Computed values

Q: What does LAK on r2SCAN geometries give for an In atom (bonded to 5 O at 2.08 to 2.28 Å) in amorphous indium-zinc oxide (1:5 In:Zn) (sample 5, generated by quenching, no defect introduced) (remark: such values missed their lab check, which had only other elements; a learned potential made the glass)?
A: The ¹¹⁵In quadrupolar coupling constant C_Q is 331 MHz.

Task: estimate the LAK on r2SCAN geometries result for an In atom (bonded to 4 O; 3.64 Å from the defect) at an O vacancy (charge 0; the missing O was bonded to 2 Ga and 1 Zn; nearest metals Zn at 1.5 Å, Ga at 1.8 Å, Ga at 2.1 Å, Zn at 3.1 Å and Zn at 3.3 Å) in amorphous InGaZnO_x (In/Ga/Zn molar ratio 1/1/2) (remark: such values missed their lab check, which had only other elements; a learned potential made the glass; includes a lasting rearrangement of the glass; the sign means little, as η is near 1).
Answer: ¹¹⁵In quadrupolar coupling constant C_Q -199 MHz